Relaxed structures from a DFT study of these cases:
- C on O's site with added H near the interface of amorphous HfO2 on amorphous InGa3Zn2O8
- C on O's site near the interface of amorphous HfO2 on amorphous InGa3Zn2O8

They can include metastable forms and reference structures, such as a clean host or a free molecule. Learned potentials proposed many of the starting structures, and made any amorphous part.

A periodic cell (CGa30HHf40In10O159Zn20, charge +7), relaxed in r2SCAN:
261
Lattice="11 0 0 0 11 0 0 0 25.96" pbc="T T T"
O 8.34 1.377 0.043
Ga 0.984 4.968 0.117
O 5.858 9.048 0.282
O 0.821 1.367 0.368
Ga 1.827 9.419 0.372
O 4.141 0.273 0.57
Zn 4.686 2.119 0.684
O 4.541 5.889 0.699
O 0.627 8.041 0.675
O 10.22 5.817 0.8
O 3.428 8.551 0.852
In 9.952 2.384 1.109
O 8.002 9.807 1.385
Zn 7.186 7.997 1.459
O 1.825 5.639 1.641
Zn 7.6 0.698 1.687
O 7.285 5.937 1.711
Ga 4.756 9.893 1.7
In 10.049 9.795 1.841
O 1.199 10.354 1.887
Zn 5.62 4.818 1.964
Ga 1.598 1.309 2.089
O 3.239 2.271 2.131
O 5.968 2.889 2.207
Ga 0.513 6.914 2.247
O 0.683 3.041 2.392
Ga 9.046 5.684 2.371
In 3.538 6.966 2.369
O 9.662 7.709 2.437
O 9.484 0.832 2.599
Zn 2.57 4.059 2.585
O 9.154 3.768 2.65
O 6.046 0.132 2.761
O 5.449 7.952 2.821
Zn 4.767 1.704 3.226
O 3.623 10.174 3.214
Zn 7.545 3.067 3.306
O 1.821 7.815 3.304
O 4.18 5.188 3.425
O 10.674 5.769 3.621
Ga 1.658 9.683 3.661
Ga 10.911 3.958 3.794
O 1.3 0.797 3.972
Ga 6.548 7.238 4.098
O 10.723 9.568 4.116
Ga 6.99 10.322 4.133
O 8.104 6.046 4.229
O 7.681 8.678 4.328
In 9.615 7.734 4.533
O 2.017 4.119 4.58
In 10.183 0.623 4.709
O 6.81 3.39 4.997
Ga 4.039 10.585 4.962
O 8.072 0.512 5.079
O 4.014 1.482 5.051
O 10.581 2.843 5.235
Ga 3.52 5.084 5.199
In 1.997 2.196 5.328
O 2.448 9.718 5.444
O 5.922 6.261 5.525
Ga 7.312 5.012 5.599
O 5.768 10.387 5.587
Zn 5.366 2.603 5.991
O 3.304 6.657 6.018
Ga 2.593 8.204 6.429
O 4.186 4.002 6.627
O 9.708 7.648 6.579
O 10.644 0.041 6.716
Ga 7.127 0.304 6.665
Ga 10.725 3.349 7.073
Zn 5.227 6.969 7.097
Zn 10.738 9.172 7.06
O 1.402 2.512 7.275
O 7.974 4.912 7.306
O 4.313 8.736 7.253
O 6.376 1.796 7.434
O 10.652 5.111 7.584
Ga 9.086 6.358 7.749
O 3.558 10.759 7.743
O 1.416 8.157 7.825
C 4.466 9.889 7.809
O 9.461 2.255 7.862
O 8.111 10.448 7.992
O 7.24 7.355 8.259
Ga 9.767 0.436 8.358
Zn 2.275 1.339 8.418
O 5.59 10.155 8.384
Ga 4.349 4.123 8.488
In 7.79 3.163 8.646
O 4.488 6.059 8.628
Zn 0.756 6.273 8.665
Ga 7.228 9.075 8.957
O 10.778 9.816 9.014
Zn 5.404 1.169 9.11
O 3.783 2.426 9.141
O 6.015 4.106 9.405
Ga 1.688 9.346 9.371
O 9.866 6.873 9.477
O 2.117 5.525 9.796
O 3.388 8.61 9.796
In 6.333 6.148 9.861
O 1.892 0.215 9.973
Ga 3.416 6.773 10.026
O 7.009 1.669 10.085
O 9.652 0.911 10.239
Ga 10.17 8.649 10.341
O 6.089 8.509 10.475
O 8.426 9.357 10.537
O 8.55 4.026 10.568
O 0.996 8.056 10.572
O 4.747 0.25 10.812
Ga 9.469 5.726 11.007
Ga 4.544 9.43 10.967
Zn 0.31 0.288 11.116
Ga 8.049 0.521 11.105
In 3.311 1.68 11.188
O 10.944 4.584 11.297
O 4.683 6.29 11.301
O 7.798 6.494 11.271
Zn 6.894 3.223 11.393
Ga 1.76 4.773 11.518
O 3.306 3.745 11.585
Ga 7.487 8.24 11.768
H 5.926 0.036 11.86
In 9.776 2.944 12.076
O 10.709 9.56 12.061
Ga 4.498 4.884 12.447
Ga 0.846 7.98 12.449
O 6.737 10.694 12.354
O 8.041 1.8 12.548
O 10.283 6.857 12.551
O 10.866 1.302 12.697
O 1.954 6.313 12.683
O 4.135 9.03 12.677
O 2.562 0.911 12.914
O 5.979 3.906 12.869
O 1.222 3.703 13.306
O 7.45 8.19 13.541
Zn 10.129 10.54 13.569
O 9.467 4.256 13.694
Zn 2.965 10.178 13.659
Hf 0.141 5.402 13.775
Zn 5.706 8.989 13.793
O 1.691 8.566 14.038
Hf 7.063 0.996 14.232
Hf 1.298 1.92 14.178
O 4.241 5.345 14.248
Zn 8.26 6.86 14.711
Hf 3.067 7.065 14.666
O 8.627 10.82 14.738
O 5.367 2.074 14.88
Hf 5.683 4.108 15.017
O 0.36 0.048 15.09
O 1.585 5.748 15.243
O 4.793 7.977 15.184
O 5.857 10.56 15.184
O 10.683 2.495 15.348
O 8.047 2.293 15.441
O 7.325 5.181 15.405
O 10.026 5.947 15.467
O 3.012 10.574 15.53
O 2.623 2.364 15.656
Hf 9.178 4.027 15.822
Hf 9.655 0.969 16.099
Hf 4.381 0.889 16.295
Hf 1.279 9.625 16.306
O 7.725 7.765 16.363
O 2.462 7.78 16.573
Hf 6.035 8.957 16.608
O 10.801 8.146 16.656
O 5.411 4.207 16.987
Hf 0.68 6.312 16.986
O 0.005 4.16 17.077
Hf 1.857 3.174 17.341
O 10.206 10.501 17.441
O 5.948 1.348 17.584
O 8.443 4.515 17.687
Hf 6.83 5.864 17.732
Hf 9.074 8.647 17.716
O 4.715 10.033 17.744
O 5.364 7.418 17.753
O 7.461 9.925 17.834
O 9.444 1.992 17.865
O 3.527 2.034 17.979
O 2.227 5.069 17.965
O 2.058 10.17 17.985
Hf 3.521 8.265 18.43
O 1.008 1.789 18.5
Hf 5.361 3.026 18.739
O 8.185 7.056 18.744
O 10.734 5.905 18.812
Hf 10.012 3.821 18.935
O 1.584 7.697 19.026
Hf 10.169 0.584 19.216
Hf 6.518 0.197 19.269
Hf 2.741 0.599 19.384
O 6.103 4.99 19.364
O 10.111 8.647 19.487
O 3.758 6.63 19.685
O 7.005 2.301 19.763
Hf 1.767 5.797 19.912
O 4.737 1.071 20.01
O 0.806 3.977 20.145
O 3.31 9.602 20.076
O 8.447 10.975 20.128
Hf 9.501 6.751 20.268
O 0.822 10.979 20.255
O 9.886 2.25 20.436
O 4.287 3.568 20.383
O 9.011 4.763 20.503
Hf 0.942 8.953 20.578
O 6.24 9.835 20.855
O 2.455 1.766 21.101
Hf 4.76 5.46 21.086
Hf 7.671 3.383 21.335
O 0.364 6.89 21.272
Hf 0.627 2.42 21.491
O 8.25 7.753 21.475
O 2.654 5.662 21.719
Hf 4.441 9.186 21.794
Hf 8.193 9.763 21.81
O 10.333 9.609 21.894
Hf 4.316 2.152 21.965
O 6.731 5.072 21.952
O 5.301 7.295 21.962
O 2.316 8.546 22.092
O 4.369 0.095 22.46
O 6.328 2.278 22.532
O 4.341 4.139 22.843
Hf 7.119 6.855 22.919
O 8.768 2.95 22.981
Hf 1.67 6.863 23.046
O 0.599 3.589 23.082
O 0.509 1.075 23.184
O 7.105 8.866 23.469
O 8.746 10.817 23.508
O 8.971 6.178 23.704
Hf 10.824 10.254 23.736
O 0.325 8.265 23.876
O 4.301 9.02 23.919
O 3.32 1.828 23.976
Hf 9.808 4.365 23.997
O 3.193 6.506 24.375
Hf 7.21 2.277 24.453
O 0.441 5.854 24.499
O 5.931 6.187 24.536
Hf 4.078 10.962 24.482
Hf 1.42 2.23 24.624
Hf 4.21 4.643 24.715
O 6.225 0.41 24.759
O 1.965 10.387 24.794
Hf 7.691 9.913 25.147
O 8.187 3.984 25.227
O 5.552 3.201 25.325
Hf 10.136 7.425 25.293
Hf 4.649 7.629 25.307
O 2.464 3.914 25.446
O 10.843 3.502 25.533
O 9.863 9.66 25.502
Zn 7.481 5.693 25.712
O 8.144 7.684 25.654

A periodic cell (CGa30HHf40In10O159Zn20, charge +7), relaxed in r2SCAN:
261
Lattice="11 0 0 0 11 0 0 0 25.96" pbc="T T T"
O 8.229 1.244 0.036
Ga 0.971 5.001 0.103
O 0.816 1.397 0.345
O 5.89 9.188 0.394
Ga 1.788 9.455 0.373
O 4.038 0.421 0.497
Zn 4.62 2.253 0.704
O 0.552 8.106 0.712
O 10.203 5.845 0.816
O 4.543 6.035 0.776
O 3.418 8.633 0.835
In 9.906 2.384 1.082
O 1.825 5.674 1.616
Zn 7.125 8.025 1.56
Ga 4.73 10.127 1.627
Zn 7.621 0.646 1.724
O 7.3 5.955 1.701
In 10.044 9.775 1.923
O 1.2 10.393 1.886
Zn 5.585 4.941 2.007
Ga 1.584 1.354 2.072
O 3.222 2.345 2.166
O 5.921 3.051 2.212
Ga 0.521 6.908 2.241
O 0.662 3.058 2.367
Ga 9.041 5.683 2.375
In 3.57 7.096 2.413
O 7.924 9.694 2.351
O 9.538 0.845 2.533
O 9.664 7.659 2.518
Zn 2.551 4.135 2.62
O 5.971 0.299 2.723
O 9.139 3.774 2.654
O 5.56 7.959 2.997
O 3.638 10.156 3.147
Zn 4.792 1.86 3.263
Zn 7.499 3.165 3.317
O 1.811 7.837 3.299
O 4.137 5.34 3.528
Ga 1.68 9.718 3.65
O 10.695 5.738 3.652
Ga 10.912 3.918 3.804
O 1.322 0.788 3.959
Ga 7.102 10.267 3.963
O 10.753 9.546 4.128
Ga 6.539 7.135 4.246
O 8.076 6.012 4.299
O 2.025 4.078 4.582
In 9.796 7.608 4.593
In 10.213 0.611 4.717
O 7.718 8.575 4.88
Ga 4.14 10.587 4.867
O 8.119 0.471 4.992
O 6.777 3.41 5.029
O 4.061 1.478 5.052
O 10.568 2.788 5.215
In 2.051 2.155 5.32
Ga 3.471 5.123 5.288
O 2.571 9.689 5.37
O 5.865 10.362 5.45
Ga 7.313 4.985 5.713
O 5.834 6.215 5.674
H 7.697 8.656 5.847
Zn 5.335 2.635 6.069
O 2.653 6.454 6.24
Ga 2.725 8.241 6.433
Ga 7.171 0.325 6.585
O 9.862 7.627 6.624
O 10.677 0.056 6.721
O 4.167 4.046 6.675
Ga 10.768 3.261 7.046
Zn 10.875 9.201 7.096
O 1.45 2.467 7.248
O 4.444 8.7 7.154
O 8.145 4.922 7.332
Zn 5.654 7.119 7.323
O 6.434 1.795 7.397
O 10.856 5.051 7.441
C 4.544 9.873 7.746
O 3.597 10.697 7.679
Zn 1.413 6.089 7.85
Ga 9.389 6.263 7.799
O 1.55 8.276 7.826
O 9.5 2.255 7.901
O 8.166 10.451 7.911
O 7.328 7.406 8.26
O 5.661 10.158 8.299
Ga 9.796 0.424 8.396
Zn 2.371 1.368 8.432
Ga 4.384 4.242 8.546
O 4.59 6.181 8.631
In 7.846 3.203 8.7
Ga 7.355 9.104 8.988
O 10.876 9.843 9.036
Zn 5.457 1.207 9.075
O 3.851 2.495 9.104
O 6.079 4.211 9.407
Ga 1.803 9.412 9.407
O 9.935 6.799 9.504
O 2.244 5.569 9.563
O 3.528 8.741 9.783
O 1.91 0.29 9.989
In 6.388 6.239 10.035
Ga 3.453 6.911 9.986
O 7.058 1.723 10.054
O 9.648 0.924 10.285
Ga 10.304 8.535 10.262
O 8.601 9.277 10.412
O 6.2 8.577 10.48
O 8.572 4.063 10.624
O 1.164 8.068 10.591
O 4.802 0.355 10.72
Ga 9.499 5.75 11.047
Ga 4.718 9.573 10.979
Zn 0.298 0.229 11.147
Ga 8.004 0.546 11.139
In 3.351 1.704 11.177
Ga 1.762 4.878 11.243
O 10.985 4.541 11.342
O 4.631 6.335 11.31
O 7.886 6.632 11.348
Zn 6.868 3.241 11.409
O 3.233 3.779 11.496
Ga 7.631 8.492 11.854
In 9.779 2.87 12.041
O 10.755 9.48 12.064
Ga 4.37 4.918 12.436
Ga 0.906 7.93 12.45
O 7.224 10.433 12.401
O 7.947 1.87 12.555
O 2.008 6.218 12.623
O 10.375 6.782 12.566
O 4.255 9.059 12.643
O 10.817 1.228 12.768
O 5.88 3.962 12.808
O 2.608 0.816 12.858
O 1.276 3.572 13.364
O 7.486 8.068 13.608
Zn 10.107 10.396 13.576
O 9.58 4.095 13.743
Hf 0.235 5.267 13.732
Zn 3.064 10.115 13.651
Zn 5.752 8.83 13.792
O 1.769 8.484 14.042
Hf 1.371 1.802 14.132
Hf 7.173 0.815 14.185
O 4.22 5.296 14.268
Zn 8.332 6.799 14.727
Hf 3.086 6.985 14.716
O 5.513 2.014 14.827
O 8.711 10.696 14.848
Hf 5.701 4.048 14.948
O 0.392 10.929 15.075
O 4.782 7.922 15.209
O 5.869 10.487 15.173
O 7.367 5.072 15.342
O 1.599 5.656 15.258
O 8.231 2.176 15.383
O 10.045 5.905 15.424
O 3.061 10.502 15.526
O 2.784 2.271 15.561
O 0.025 2.412 15.623
Hf 9.17 3.982 15.82
Hf 9.764 0.925 16.122
Hf 4.393 0.908 16.21
Hf 1.324 9.547 16.267
O 7.686 7.663 16.411
O 2.456 7.706 16.606
Hf 6.026 8.925 16.616
O 10.783 8.119 16.661
O 5.423 4.199 16.947
Hf 0.619 6.257 16.954
Hf 1.722 3.086 17.148
O 10.9 4.205 17.11
O 10.168 10.474 17.496
O 5.903 1.352 17.564
O 8.397 4.503 17.692
Hf 6.798 5.847 17.716
Hf 9.05 8.617 17.719
O 5.323 7.389 17.764
O 7.447 9.893 17.83
O 4.757 9.996 17.826
O 3.458 2.032 17.921
O 9.419 1.978 17.883
O 2.127 4.948 17.961
O 2.061 10.15 17.954
Hf 3.501 8.254 18.439
O 0.968 1.815 18.486
Hf 5.281 3.028 18.692
O 10.709 5.919 18.833
O 8.136 7.049 18.785
Hf 9.96 3.815 18.944
O 1.557 7.696 19.066
Hf 6.419 0.162 19.221
Hf 10.085 0.572 19.235
Hf 2.668 0.626 19.329
O 6.046 4.98 19.36
O 10.053 8.652 19.521
O 3.711 6.592 19.658
O 6.915 2.29 19.756
Hf 1.719 5.769 19.884
O 4.656 1.069 19.983
O 3.237 9.59 20.095
O 8.359 10.967 20.123
O 0.696 4.004 20.226
O 0.769 10.979 20.219
Hf 9.471 6.74 20.264
O 4.205 3.575 20.354
O 9.799 2.243 20.47
O 8.944 4.761 20.512
Hf 0.916 8.962 20.58
O 6.182 9.804 20.85
Hf 4.711 5.45 21.042
O 2.378 1.776 21.084
Hf 7.621 3.356 21.31
O 0.312 6.912 21.31
Hf 0.556 2.429 21.495
O 8.255 7.721 21.542
O 2.596 5.698 21.724
Hf 4.387 9.203 21.782
Hf 8.167 9.745 21.768
Hf 4.245 2.157 21.91
O 6.684 5.065 21.949
O 10.301 9.66 21.913
O 5.232 7.287 21.967
O 2.251 8.585 22.151
O 4.29 0.11 22.422
O 6.26 2.294 22.529
O 4.288 4.161 22.817
Hf 7.025 6.832 22.884
O 8.682 2.982 23.014
Hf 1.607 6.891 23.039
O 0.512 3.603 23.101
O 0.444 1.091 23.206
O 7.048 8.871 23.453
O 8.678 10.824 23.477
Hf 10.751 10.29 23.771
O 3.248 1.867 23.909
O 8.802 6.182 23.921
O 0.198 8.298 23.927
O 4.308 9.065 23.936
Hf 9.743 4.372 24.043
Hf 3.984 0.012 24.433
Hf 7.129 2.277 24.443
O 3.174 6.577 24.4
O 0.371 5.889 24.502
Hf 1.378 2.279 24.605
O 5.898 6.215 24.573
O 6.128 0.422 24.685
Hf 4.18 4.704 24.655
O 1.902 10.379 24.77
Hf 7.601 9.945 25.039
O 5.502 3.255 25.294
O 8.183 3.897 25.334
Hf 10.049 7.464 25.349
Hf 4.626 7.694 25.336
O 2.449 3.962 25.415
O 10.817 3.531 25.552
O 9.732 9.774 25.624
Zn 7.452 5.665 25.709
O 8.085 7.883 25.782

A periodic cell (CGa30HHf40In10O159Zn20, charge +5), relaxed in r2SCAN:
261
Lattice="11 0 0 0 11 0 0 0 25.96" pbc="T T T"
O 6.366 8.619 0.05
O 8.114 1.502 0.066
Ga 0.894 4.963 0.152
O 0.676 1.334 0.368
Zn 4.047 2.242 0.362
Ga 1.838 9.454 0.566
O 4.571 0.302 0.656
O 4.569 5.966 0.838
O 10.322 5.97 0.988
O 0.364 8.447 1.016
O 3.561 8.681 1.028
In 9.742 2.452 1.098
Zn 6.579 0.972 1.277
O 1.875 5.736 1.583
O 7.245 5.846 1.622
Zn 7.074 8.042 1.734
In 9.695 9.893 1.865
Zn 5.678 4.718 1.994
O 2.01 10.58 2.049
O 3.129 2.311 2.086
Ga 3.993 10.289 2.135
O 7.622 10.402 2.082
Ga 1.288 1.374 2.198
O 6.231 2.779 2.269
O 0.649 3.229 2.346
Ga 0.59 6.914 2.258
O 8.975 7.847 2.259
Ga 8.9 5.756 2.445
O 10.185 0.879 2.48
Zn 2.519 4.133 2.567
In 3.644 7.009 2.694
O 9.099 3.823 2.76
O 5.538 7.93 2.99
O 5.388 0.256 3.168
O 1.792 7.911 3.211
Zn 4.689 2.24 3.27
O 4.225 4.989 3.432
O 10.573 5.989 3.609
Zn 7.681 2.801 3.672
Ga 10.878 4.108 3.783
O 10.607 9.606 3.894
O 3.503 9.764 3.943
Ga 7.086 10.512 3.884
Ga 1.58 9.659 3.963
O 1.324 0.858 4.141
O 8.024 6.194 4.275
Ga 6.529 7.487 4.429
In 9.534 7.841 4.51
O 1.938 4.218 4.582
O 7.691 8.9 4.609
In 10.225 0.752 4.681
O 8.079 0.951 4.762
Ga 4.468 10.949 4.879
O 6.619 3.61 5.024
O 4.019 1.742 5.144
O 10.486 2.999 5.2
Ga 3.509 5.141 5.221
O 3.284 6.908 5.216
In 1.986 2.318 5.434
O 6.048 10.588 5.619
Ga 7.281 5.145 5.667
O 5.911 6.411 5.761
O 1.65 9.416 5.837
Zn 5.282 2.882 6.235
Ga 2.736 8.087 6.433
O 9.854 7.77 6.547
Ga 7.281 0.568 6.558
O 10.562 0.203 6.665
O 4.04 4.256 6.764
Zn 10.998 9.306 6.886
Ga 10.634 3.478 7.033
O 4.42 8.84 7.054
O 1.295 2.679 7.294
O 8.117 5.056 7.286
O 6.493 1.996 7.403
Zn 5.57 7.266 7.396
O 10.712 5.219 7.559
O 9.399 2.403 7.843
Ga 9.24 6.522 7.76
H 3.785 10.615 7.814
O 8.188 10.63 7.879
O 1.912 7.757 8.051
C 4.444 9.765 8.092
Ga 9.776 0.598 8.305
O 7.408 7.483 8.284
O 5.698 10.249 8.328
Zn 1.008 6.11 8.602
In 7.797 3.404 8.683
Ga 4.211 4.366 8.7
Zn 2.023 1.825 8.771
O 4.527 6.356 8.761
Ga 7.3 9.252 8.881
O 0.082 9.651 8.855
O 3.91 2.499 8.988
Zn 5.539 1.307 9.064
O 3.904 9.175 9.271
Ga 1.931 9.279 9.294
O 6.027 4.342 9.45
O 10.184 6.951 9.522
O 2.416 5.172 9.667
O 2.105 0.084 9.781
O 7.177 1.825 10.024
In 6.379 6.35 10.071
O 9.797 0.894 10.174
Ga 3.333 6.767 10.196
Ga 10.246 8.742 10.197
O 8.575 9.471 10.324
O 6.244 8.613 10.477
O 1.416 2.421 10.557
O 8.684 4.171 10.596
O 2.028 8.001 10.709
O 5.011 0.49 10.795
Ga 4.823 9.71 10.91
Zn 0.589 0.496 10.984
Ga 8.121 0.586 11.046
Ga 9.615 5.865 11.068
In 3.406 1.656 11.154
Ga 1.813 4.106 11.22
O 8.027 6.786 11.228
Zn 6.987 3.281 11.431
O 0.083 4.732 11.429
O 4.692 6.425 11.415
O 3.6 3.705 11.604
Ga 7.662 8.584 11.819
O 0.037 9.423 11.806
In 9.931 2.912 11.933
O 7.326 10.476 12.344
Ga 1.156 7.904 12.427
O 8.101 1.882 12.486
Ga 4.524 4.97 12.502
O 4.308 9.132 12.531
O 10.523 6.893 12.594
O 10.89 1.201 12.715
O 6.145 4.155 12.836
O 2.675 0.725 12.856
O 2.184 6.304 12.878
O 1.424 3.562 13.197
Zn 10.335 10.383 13.392
O 7.512 8.059 13.562
O 9.75 4.068 13.693
Hf 0.378 5.31 13.679
Zn 5.753 8.781 13.725
Zn 3.146 10.062 13.702
Hf 7.304 0.771 14.103
Hf 1.472 1.788 14.052
O 1.825 8.531 14.137
O 4.339 5.252 14.347
O 5.632 2 14.718
Zn 8.419 6.815 14.701
Hf 3.119 6.889 14.743
O 8.893 10.668 14.678
Hf 5.855 4.026 14.922
O 0.531 10.894 14.998
O 4.809 7.937 15.161
O 5.995 10.471 15.154
O 8.357 2.13 15.313
O 7.508 5.058 15.294
O 1.682 5.514 15.332
O 10.148 5.903 15.372
O 2.89 2.285 15.473
O 0.162 2.372 15.576
O 3.181 10.491 15.581
Hf 9.282 3.963 15.738
Hf 9.888 0.864 16.026
Hf 4.491 0.937 16.109
Hf 1.379 9.49 16.249
O 7.76 7.598 16.417
O 2.502 7.647 16.632
Hf 6.102 8.86 16.582
O 10.853 8.055 16.694
O 5.548 4.137 16.927
Hf 0.682 6.202 16.993
Hf 1.807 3.058 17.086
O 10.973 4.169 17.067
O 10.299 10.406 17.408
O 5.945 1.309 17.522
O 8.479 4.415 17.602
Hf 6.918 5.792 17.738
O 5.388 7.301 17.706
O 9.505 1.895 17.804
Hf 9.132 8.512 17.778
O 7.547 9.825 17.793
O 3.518 1.982 17.859
O 4.909 9.881 17.919
O 2.182 4.867 18.005
O 2.158 10.071 17.954
O 1.051 1.786 18.443
Hf 3.585 8.187 18.448
Hf 5.33 3.002 18.659
O 8.258 6.931 18.804
Hf 10.032 3.731 18.879
O 10.767 5.848 18.892
Hf 6.441 0.084 19.142
O 1.626 7.625 19.069
Hf 10.141 0.5 19.155
Hf 2.697 0.571 19.285
O 6.106 4.92 19.358
O 3.77 6.518 19.641
O 10.121 8.582 19.562
O 6.92 2.223 19.736
Hf 1.768 5.705 19.913
O 4.661 1.021 19.964
O 8.402 10.912 20.022
O 3.29 9.514 20.131
O 0.808 10.923 20.189
O 4.233 3.544 20.314
O 0.729 3.953 20.297
O 8.865 4.607 20.257
O 9.891 2.142 20.396
Hf 9.499 6.569 20.462
Hf 0.979 8.895 20.556
O 6.175 9.878 20.86
O 2.408 1.704 21.108
Hf 4.75 5.427 21.065
Hf 7.62 3.348 21.258
O 0.404 6.9 21.32
O 8.112 7.782 21.33
Hf 0.581 2.341 21.49
Hf 8.157 9.735 21.673
Hf 4.31 2.083 21.809
O 2.659 5.711 21.767
Hf 4.444 9.152 21.85
O 5.314 7.269 21.917
O 10.345 9.566 21.941
O 6.627 4.99 21.961
O 2.294 8.575 22.206
O 6.258 2.244 22.495
O 9.106 5.786 22.511
O 4.218 0.098 22.554
O 4.208 3.993 22.814
O 8.722 2.864 22.913
Hf 7.211 6.772 22.881
O 0.513 3.529 23.107
Hf 1.641 6.904 23.081
O 0.521 0.994 23.246
O 7.047 8.884 23.298
O 8.705 10.826 23.409
Hf 10.674 10.254 23.738
Hf 9.747 4.421 23.8
O 4.395 8.977 24.016
O 0.308 8.341 24.104
O 3.241 1.792 24.414
Hf 7.123 2.385 24.384
O 0.268 5.916 24.533
O 5.777 6.13 24.455
O 3.116 6.537 24.466
Hf 4.142 4.681 24.609
Hf 4 10.889 24.552
O 6.162 0.456 24.657
Hf 1.278 2.257 24.689
O 8.394 6.961 24.727
Hf 7.467 9.96 24.882
O 8.099 4.108 24.983
O 2.044 10.308 24.962
O 5.462 3.276 25.373
O 2.38 3.96 25.454
Hf 10.128 7.492 25.477
Hf 4.658 7.587 25.48
O 10.704 3.569 25.557
O 9.428 9.58 25.605
Zn 7.24 5.637 25.706
